Relaxed structures from a DFT study of interstitial Zn at the Ga core of the Frank partial of vacancy type in GaAs (F-43m)

They can include metastable forms and reference structures, such as a clean host or a free molecule. Learned potentials proposed many of the starting structures, and made any amorphous part.

The defect in the dipole's cell (As308Ga308Zn, charge +1, net moment 1 μB), relaxed in r2SCAN:
617
Lattice="21.3215 -21.2769 -1.8854 20.0624 21.2769 1.9412 0 0 16.0337" pbc="T T T"
Ga 26.339 -1.199 -0.051
As 23.969 -11.874 0.049
Ga 26.288 -11.045 0.026
As 26.29 -8.586 0.03
Ga 21.698 -7.753 0.05
Ga 28.54 -7.629 -0.002
As 33.061 -7.431 0.047
Ga 7.864 -6.638 0.045
As 21.703 -5.306 0.048
As 28.517 -5.218 0.014
Ga 24.002 -4.542 0.031
As 7.915 -4.169 0.033
Ga 30.553 -3.886 0.032
Ga 10.277 -3.615 -0.031
Ga 3.356 -2.955 0.032
As 24.091 -2.106 0.024
As 3.5 -0.47 0.044
As 19.112 -18.337 0.093
Ga 21.499 -17.576 0.095
As 21.585 -15.114 0.073
Ga 23.942 -14.338 0.059
Ga 16.951 -14.094 0.079
As 17.001 -11.631 0.071
Ga 19.347 -10.945 0.065
Ga 12.428 -10.399 0.079
As 19.377 -8.495 0.061
As 12.444 -7.945 0.09
Ga 14.812 -7.386 0.058
Ga 35.274 -6.253 0.057
As 14.844 -4.955 0.059
Ga 17.188 -4.324 0.062
As 35.281 -3.725 0.056
Ga 37.646 -2.844 0.059
As 17.238 -1.906 0.082
Ga 19.549 -1.167 0.056
Ga 12.7 -0.591 0.094
As 37.722 -0.348 0.051
Ga 14.954 2.119 0.215
As 12.599 1.74 0.871
Ga 9.472 7.568 1.787
As 7.36 6.184 1.938
As 14.094 7.655 1.922
As 9.532 10.031 1.878
As 16.308 11.029 1.95
Ga 11.679 11.343 1.921
Ga 27.46 -14.293 2.035
As 27.472 -11.789 2.039
Ga 29.683 -10.629 2.017
As 29.753 -8.158 2.032
Ga 25.139 -7.787 2.038
As 25.12 -5.34 2.037
Ga 27.377 -4.451 2.01
As 4.506 -3.834 2.034
Ga 6.895 -3.165 2.035
As 20.669 -2.016 2.048
As 27.574 -2.021 1.961
Ga 22.967 -1.243 2.03
As 7.174 -0.652 2.024
As 34.097 -0.289 2.043
Ga 4.816 0.319 2.022
Ga 31.927 1.015 2.038
As 22.985 1.182 2.038
Ga 25.292 1.957 2.031
As 4.971 2.82 2.011
As 32.166 3.494 2.021
Ga 7.377 3.606 2.018
Ga 34.554 4.043 2.026
As 25.301 4.362 2.019
As 18.537 4.526 2.042
Ga 27.647 4.924 2.025
Ga 20.824 5.307 2.024
As 34.655 6.527 2.015
As 27.726 7.357 2.008
As 20.845 7.745 1.992
Ga 30.101 7.869 2.01
Ga 23.159 8.482 1.997
Ga 16.338 8.586 1.962
As 30.123 10.325 2.001
As 23.188 10.925 1.983
Ga 25.527 11.606 1.99
Ga 18.614 11.868 1.965
As 25.563 14.053 1.979
As 18.638 14.324 1.957
Ga 20.979 15.106 1.967
As 21.047 17.566 1.961
As 22.684 -18.404 2.104
Ga 17.947 -17.484 2.097
As 25.119 -15.147 2.067
As 18.065 -15.007 2.083
Ga 20.426 -14.276 2.079
As 20.476 -11.814 2.068
As 13.545 -11.334 2.072
Ga 22.811 -11.051 2.056
Ga 15.897 -10.714 2.074
As 22.831 -8.595 2.052
As 15.919 -8.264 2.074
As 8.958 -7.565 2.056
Ga 18.265 -7.621 2.065
Ga 11.307 -6.96 2.064
Ga 31.867 -6.773 2.055
As 18.287 -5.185 2.067
As 11.323 -4.477 2.07
Ga 20.598 -4.452 2.053
As 31.876 -4.214 2.062
Ga 13.731 -4.111 2.065
Ga 34.071 -2.903 2.052
As 13.705 -1.716 2.073
Ga 16.081 -1.073 2.077
Ga 38.962 0.462 2.054
As 16.256 1.318 2.09
Ga 18.521 2.097 2.058
Ga 13.994 5.261 2.124
As 11.57 4.745 2.536
Zn 29.673 -1.63 3.09
As 12.745 1.5 3.385
As 10.85 6.883 3.662
Ga 12.899 8.276 3.902
As 12.896 10.709 3.919
As 15.151 14.252 3.943
Ga 26.277 -11.039 4.045
As 26.286 -8.575 4.046
As 12.446 -7.935 4.045
Ga 28.519 -7.569 4.03
As 33.082 -7.475 4.031
As 28.494 -5.157 4.04
Ga 23.988 -4.542 4.039
As 35.289 -3.732 4.047
Ga 3.357 -2.958 4.03
As 24.058 -2.111 4.033
Ga 26.32 -1.256 3.99
As 3.505 -0.474 4.001
Ga 1.168 0.4 3.998
As 30.548 0.459 4.048
Ga 35.382 0.529 4.044
As 26.394 1.125 4.032
Ga 21.858 2.021 4.046
Ga 15.041 2.114 4.026
As 8.555 2.613 4.046
As 35.625 3.057 4.037
Ga 3.753 3.652 3.997
As 28.737 4.09 4.044
As 21.914 4.454 4.035
Ga 31.119 4.482 4.039
Ga 24.221 5.192 4.042
Ga 17.431 5.35 4.044
As 31.209 6.938 4.019
Ga 33.574 7.485 4.022
As 24.272 7.621 4.001
As 17.439 7.783 3.986
Ga 26.611 8.276 3.989
Ga 19.735 8.589 3.997
As 26.642 10.709 3.988
As 19.749 11.037 3.976
Ga 29.015 11.253 4.002
Ga 15.134 11.773 3.952
Ga 22.075 11.799 3.984
As 22.12 14.255 3.974
Ga 24.474 14.97 3.985
Ga 17.471 15.132 3.958
As 17.507 17.602 3.95
Ga 19.877 18.403 3.959
As 19.975 20.88 3.951
As 19.114 -18.338 4.105
Ga 21.501 -17.579 4.109
As 21.584 -15.116 4.086
Ga 23.94 -14.34 4.075
Ga 16.947 -14.102 4.084
As 23.963 -11.875 4.063
As 16.999 -11.638 4.076
Ga 19.345 -10.95 4.072
Ga 12.435 -10.388 4.061
As 19.374 -8.5 4.068
Ga 21.695 -7.759 4.057
Ga 14.81 -7.367 4.084
Ga 7.857 -6.634 4.06
Ga 35.281 -6.263 4.057
As 21.695 -5.314 4.056
As 14.835 -4.931 4.092
Ga 17.185 -4.322 4.074
As 7.9 -4.162 4.064
Ga 30.542 -3.833 4.092
Ga 37.65 -2.844 4.065
As 17.242 -1.904 4.063
Ga 19.553 -1.163 4.051
Ga 12.707 -0.785 4.133
As 37.722 -0.349 4.058
Ga 8.248 0.111 4.148
As 19.56 1.267 4.088
As 15.17 4.507 4.085
Ga 10.268 -3.64 4.176
Ga 11.028 3.091 4.25
As 10.352 -1.221 4.815
Ga 28.61 1.791 4.792
Ga 29.989 -1.789 5.606
Ga 9.559 7.32 5.786
As 9.599 9.872 5.831
As 7.348 6.145 5.9
As 13.994 7.527 5.938
Ga 11.687 11.301 5.916
Ga 27.494 -14.316 6.048
As 27.486 -11.809 6.036
Ga 29.712 -10.683 5.956
As 29.769 -8.204 6.003
Ga 25.132 -7.782 6.049
Ga 31.904 -6.86 6.044
Ga 27.342 -4.418 6.038
As 31.948 -4.352 6.043
As 4.47 -3.849 6.043
As 27.498 -1.988 6.026
Ga 4.668 0.339 6.031
As 22.942 1.169 6.047
Ga 25.224 1.902 6.03
As 4.954 2.821 6.001
As 32.162 3.429 6.033
Ga 7.377 3.597 6.018
Ga 34.539 4.033 6.039
As 25.344 4.333 6.025
Ga 27.672 5.053 6.021
Ga 20.807 5.296 6.039
As 34.651 6.518 6.029
As 27.711 7.451 6.011
As 20.857 7.737 5.997
Ga 30.105 7.886 6.017
Ga 16.25 8.518 5.98
Ga 23.168 8.483 6.002
As 30.131 10.338 6.009
As 23.188 10.924 5.99
As 16.283 10.982 5.962
Ga 25.532 11.586 5.997
Ga 18.592 11.846 5.976
As 25.562 14.039 5.991
As 18.628 14.309 5.965
Ga 20.971 15.098 5.974
As 21.045 17.561 5.964
As 22.695 -18.404 6.117
Ga 17.944 -17.483 6.105
As 25.137 -15.148 6.076
As 18.062 -15.005 6.092
Ga 20.422 -14.275 6.087
As 20.474 -11.813 6.077
As 13.536 -11.311 6.079
Ga 22.807 -11.049 6.067
Ga 15.897 -10.725 6.08
As 22.827 -8.593 6.063
As 15.921 -8.282 6.076
As 8.972 -7.571 6.062
Ga 18.264 -7.625 6.074
Ga 11.356 -7.089 6.077
As 25.103 -5.335 6.05
As 18.285 -5.191 6.075
As 11.409 -4.662 6.083
Ga 20.595 -4.458 6.063
Ga 13.743 -4.008 6.1
Ga 6.836 -3.166 6.065
Ga 34.103 -2.952 6.061
As 20.651 -2.024 6.066
As 13.854 -1.564 6.141
Ga 22.958 -1.257 6.052
Ga 16.203 -1.03 6.085
As 6.924 -0.636 6.084
As 34.15 -0.339 6.056
Ga 38.972 0.459 6.064
Ga 31.982 0.894 6.064
As 16.056 1.372 6.132
Ga 18.387 2.113 6.077
As 18.507 4.539 6.068
Ga 13.898 5.078 6.071
As 12.108 3.435 6.383
As 10.382 -1.186 7.341
Ga 28.603 1.818 7.277
As 10.707 6.862 7.843
Ga 12.83 8.202 7.934
As 12.874 10.666 7.933
Ga 26.29 -11.04 8.045
As 26.294 -8.579 8.046
Ga 28.543 -7.612 8.021
As 28.509 -5.192 8.021
As 7.915 -4.169 8.049
Ga 30.598 -3.943 8.032
Ga 10.278 -3.616 7.985
Ga 3.356 -2.955 8.049
Ga 8.334 0.207 7.963
Ga 1.166 0.401 8.038
As 26.391 1.149 8.038
As 8.587 2.821 8.046
As 35.624 3.055 8.044
Ga 3.772 3.652 8.006
As 28.738 4.115 8.01
As 21.922 4.454 8.038
Ga 31.125 4.489 8.026
Ga 24.225 5.193 8.009
As 31.211 6.944 8.021
Ga 33.572 7.502 8.027
As 24.27 7.622 8.01
As 17.446 7.783 7.981
Ga 26.61 8.272 8.031
Ga 19.74 8.586 7.991
As 26.639 10.705 8.012
As 19.749 11.034 7.981
Ga 29.009 11.251 8.011
Ga 15.111 11.758 7.957
Ga 22.074 11.794 7.99
As 15.143 14.246 7.953
As 22.111 14.249 7.981
Ga 24.461 14.959 7.988
Ga 17.466 15.13 7.965
As 17.509 17.602 7.958
Ga 19.884 18.405 7.967
As 20.001 20.882 7.959
As 19.112 -18.337 8.111
Ga 21.499 -17.575 8.112
As 21.586 -15.113 8.09
Ga 23.944 -14.336 8.077
Ga 16.954 -14.09 8.096
As 23.971 -11.872 8.066
As 17.003 -11.627 8.088
Ga 19.348 -10.944 8.082
Ga 12.429 -10.397 8.096
As 19.377 -8.495 8.079
As 12.445 -7.944 8.107
Ga 21.697 -7.752 8.069
As 33.084 -7.476 8.063
Ga 14.813 -7.386 8.076
Ga 7.865 -6.638 8.061
Ga 35.282 -6.266 8.073
As 21.699 -5.307 8.07
As 14.845 -4.955 8.077
Ga 23.992 -4.535 8.061
Ga 17.189 -4.324 8.082
As 35.292 -3.735 8.077
Ga 37.652 -2.845 8.077
As 24.081 -2.102 8.063
As 17.241 -1.906 8.104
Ga 19.552 -1.168 8.083
Ga 26.342 -1.229 8.064
Ga 12.701 -0.593 8.109
As 3.5 -0.47 8.06
As 37.722 -0.35 8.07
Ga 35.379 0.526 8.072
As 30.573 0.564 8.091
As 19.566 1.262 8.05
Ga 21.862 2.021 8.052
As 15.111 4.524 8.115
Ga 17.386 5.353 8.077
Ga 14.955 2.12 8.231
Ga 10.73 4.352 8.161
Ga 29.749 -1.674 8.328
As 12.601 1.738 8.884
Ga 9.473 7.563 9.803
As 14.092 7.658 9.939
As 9.534 10.023 9.892
Ga 11.691 11.313 9.937
Ga 29.685 -10.632 10.03
As 29.759 -8.164 10.046
Ga 27.414 -4.395 10.038
As 27.743 -1.961 10.03
As 7.174 -0.652 10.04
Ga 4.816 0.318 10.039
Ga 25.289 1.968 10.042
As 4.971 2.819 10.028
Ga 7.377 3.605 10.035
Ga 34.562 4.054 10.048
As 25.3 4.371 10.037
Ga 27.647 4.929 10.033
Ga 20.823 5.308 10.039
As 7.36 6.182 9.955
As 34.66 6.535 10.033
As 27.726 7.361 10.021
As 20.844 7.747 10.008
Ga 30.102 7.873 10.026
Ga 23.159 8.483 10.011
Ga 16.337 8.586 9.979
As 30.124 10.327 10.017
As 23.187 10.926 9.998
As 16.307 11.029 9.967
Ga 25.527 11.605 10.005
Ga 18.613 11.868 9.981
As 25.563 14.053 9.995
As 18.638 14.324 9.973
Ga 20.979 15.106 9.984
As 21.047 17.566 9.978
As 22.684 -18.404 10.121
Ga 17.949 -17.481 10.115
As 25.12 -15.147 10.084
As 18.068 -15.004 10.1
Ga 20.429 -14.272 10.096
Ga 27.461 -14.293 10.051
As 20.482 -11.809 10.085
As 27.473 -11.79 10.056
As 13.549 -11.326 10.089
Ga 22.817 -11.043 10.072
Ga 15.901 -10.709 10.092
As 22.842 -8.583 10.068
As 15.922 -8.26 10.092
Ga 25.151 -7.768 10.053
As 8.958 -7.563 10.073
Ga 18.268 -7.618 10.084
Ga 11.307 -6.959 10.081
Ga 31.892 -6.808 10.061
As 25.153 -5.313 10.051
As 18.29 -5.182 10.088
As 11.323 -4.477 10.087
Ga 20.601 -4.449 10.076
As 31.91 -4.28 10.068
Ga 13.73 -4.111 10.082
As 4.506 -3.834 10.051
Ga 6.895 -3.165 10.051
Ga 34.073 -2.92 10.071
As 20.676 -2.013 10.08
As 13.703 -1.716 10.09
Ga 22.975 -1.241 10.063
Ga 16.078 -1.071 10.095
As 34.087 -0.29 10.069
Ga 38.962 0.461 10.073
Ga 31.927 1.047 10.094
As 22.986 1.185 10.06
As 16.255 1.32 10.107
Ga 18.521 2.099 10.075
As 32.176 3.517 10.055
As 18.536 4.528 10.058
Ga 13.994 5.264 10.141
As 11.57 4.745 10.552
As 12.745 1.501 11.4
As 10.85 6.882 11.679
Ga 12.9 8.272 11.926
As 12.898 10.704 11.947
Ga 28.514 -7.592 12.044
As 28.504 -5.19 12.049
Ga 3.357 -2.958 12.047
Ga 29.56 -1.691 12.046
Ga 26.366 -1.197 12.04
As 3.505 -0.475 12.018
Ga 1.169 0.4 12.014
Ga 15.039 2.117 12.042
Ga 3.753 3.652 12.014
As 31.214 6.957 12.039
Ga 33.58 7.493 12.04
As 24.271 7.629 12.017
As 17.437 7.784 12.003
Ga 26.611 8.279 12.004
Ga 19.734 8.59 12.014
As 26.642 10.712 12.004
As 19.748 11.038 11.993
Ga 29.015 11.256 12.018
Ga 15.134 11.771 11.972
Ga 22.075 11.799 12
As 15.153 14.25 11.965
As 22.12 14.255 11.991
Ga 24.474 14.969 12.001
Ga 17.471 15.132 11.976
As 17.508 17.601 11.97
Ga 19.878 18.402 11.977
As 19.975 20.879 11.968
As 19.115 -18.337 12.122
Ga 21.502 -17.579 12.126
As 21.585 -15.115 12.103
Ga 23.94 -14.34 12.092
Ga 16.95 -14.098 12.101
As 23.962 -11.875 12.079
As 17.004 -11.634 12.093
Ga 26.276 -11.043 12.061
Ga 19.35 -10.944 12.089
Ga 12.437 -10.384 12.078
As 26.282 -8.581 12.061
As 19.382 -8.494 12.085
As 12.448 -7.931 12.063
Ga 21.704 -7.751 12.074
As 33.082 -7.469 12.064
Ga 14.812 -7.365 12.101
Ga 7.857 -6.634 12.077
Ga 35.281 -6.259 12.077
As 21.714 -5.305 12.073
As 14.835 -4.929 12.11
Ga 24.015 -4.542 12.058
Ga 17.184 -4.32 12.092
As 7.899 -4.162 12.081
Ga 30.557 -3.888 12.061
As 35.287 -3.729 12.073
Ga 37.648 -2.843 12.084
As 24.11 -2.107 12.057
As 17.238 -1.902 12.081
Ga 19.547 -1.159 12.07
Ga 12.705 -0.784 12.149
As 37.721 -0.347 12.076
As 30.548 0.509 12.066
Ga 35.379 0.53 12.064
As 26.408 1.175 12.054
As 19.558 1.27 12.106
Ga 21.856 2.027 12.063
As 8.555 2.613 12.062
As 35.629 3.059 12.055
As 28.743 4.128 12.06
As 15.168 4.511 12.103
As 21.913 4.459 12.051
Ga 31.127 4.506 12.065
Ga 24.217 5.203 12.056
Ga 17.43 5.351 12.061
Ga 10.267 -3.64 12.193
Ga 8.247 0.111 12.165
Ga 11.027 3.092 12.266
As 10.35 -1.221 12.832
Ga 28.623 1.841 12.816
Ga 9.56 7.32 13.803
As 9.6 9.873 13.847
As 7.349 6.145 13.917
Ga 11.685 11.305 13.943
Ga 29.717 -10.678 13.972
As 29.778 -8.197 14.016
As 27.736 -1.955 14.03
Ga 4.668 0.339 14.048
Ga 25.219 1.929 14.049
As 4.954 2.821 14.017
Ga 7.377 3.597 14.035
As 25.342 4.354 14.04
Ga 27.672 5.07 14.041
As 34.654 6.521 14.045
As 13.994 7.528 13.962
As 27.712 7.465 14.03
As 20.857 7.739 14.014
Ga 30.106 7.897 14.036
Ga 16.25 8.519 13.999
Ga 23.168 8.486 14.02
As 30.132 10.346 14.027
As 23.188 10.926 14.007
As 16.283 10.983 13.983
Ga 25.533 11.586 14.015
Ga 18.593 11.846 13.994
As 25.562 14.039 14.008
As 18.628 14.309 13.984
Ga 20.971 15.098 13.992
As 21.045 17.56 13.982
As 22.696 -18.403 14.133
Ga 17.946 -17.48 14.121
As 25.138 -15.148 14.092
As 18.064 -15.002 14.108
Ga 20.424 -14.272 14.104
Ga 27.495 -14.315 14.064
As 20.478 -11.809 14.094
As 27.489 -11.807 14.052
As 13.538 -11.309 14.096
Ga 22.812 -11.041 14.083
Ga 15.899 -10.723 14.096
As 22.838 -8.582 14.079
As 15.924 -8.28 14.093
Ga 25.146 -7.767 14.066
As 8.971 -7.57 14.08
Ga 18.267 -7.623 14.09
Ga 11.356 -7.088 14.095
Ga 31.891 -6.79 14.055
As 25.149 -5.313 14.065
As 18.289 -5.189 14.09
As 11.408 -4.661 14.101
Ga 20.601 -4.455 14.076
Ga 27.405 -4.393 14.056
As 31.9 -4.27 14.065
Ga 13.742 -4.007 14.117
As 4.47 -3.849 14.06
Ga 6.836 -3.166 14.082
Ga 34.081 -2.935 14.076
As 20.656 -2.021 14.074
Ga 22.965 -1.252 14.059
Ga 16.197 -1.028 14.1
As 6.924 -0.636 14.101
As 34.134 -0.321 14.071
Ga 38.973 0.459 14.079
Ga 31.949 0.9 14.068
As 22.944 1.174 14.061
As 16.054 1.374 14.148
Ga 18.384 2.116 14.094
As 32.162 3.431 14.05
Ga 34.538 4.037 14.055
As 18.506 4.541 14.085
Ga 13.897 5.079 14.092
Ga 20.806 5.298 14.057
As 13.85 -1.563 14.157
As 12.107 3.437 14.399
Ga 28.617 1.841 15.288
As 10.381 -1.185 15.359
Ga 29.576 -1.691 15.878
As 10.706 6.864 15.861
Ga 8.333 0.207 15.981
As 26.4 1.172 16.041
Ga 3.773 3.653 16.023
As 28.737 4.131 16.03
Ga 31.124 4.495 16.034
Ga 24.224 5.197 16.03
As 31.213 6.949 16.038
Ga 33.574 7.504 16.043
As 24.269 7.625 16.03
As 17.448 7.783 15.999
Ga 12.827 8.207 15.957
Ga 19.742 8.586 16.009
As 12.87 10.674 15.96
As 26.639 10.707 16.031
As 19.75 11.034 15.999
Ga 29.009 11.253 16.03
Ga 15.11 11.762 15.977
Ga 22.074 11.794 16.009
As 15.14 14.25 15.974
As 22.112 14.248 15.999
Ga 24.461 14.959 16.006
Ga 17.465 15.131 15.984
As 17.507 17.603 15.977
Ga 19.883 18.405 15.985
As 20.002 20.883 15.975
Ga 1.167 0.401 16.054
As 30.539 0.512 16.068
Ga 35.382 0.531 16.073
As 19.566 1.263 16.065
Ga 21.861 2.022 16.067
As 8.586 2.821 16.063
As 35.626 3.057 16.058
As 15.112 4.521 16.133
As 21.921 4.455 16.054
Ga 17.386 5.352 16.095
Ga 26.609 8.274 16.053
Ga 10.73 4.353 16.178
